| Compound | Symmetry | Case | Functional | Remark | Result |
|---|---|---|---|---|---|
| ordered Mn3Si0.5Ge0.5C | I-42m, tetragonal | - | hybrid DFT (HSE06) | doubtful | average DOS within approximately ±0.4 eV of the Fermi level 0.325 states/eV per atom; spin polarization ratio near the Fermi energy -41.82 %; max. atomic spin moment ms 3.805 μB; energy of mixing ΔE_mix (reference states: Mn3GeC and Mn3SiC, both in space group I4/mcm) -72.16 meV per atom |
| Ni3AgAl4 | P4/mmm, tetragonal | (110)-oriented surface, slab thickness = 6.1 Å | SevenNet-l3i5 (machine-learned potential) | - | E_surf 1.35 J m⁻² |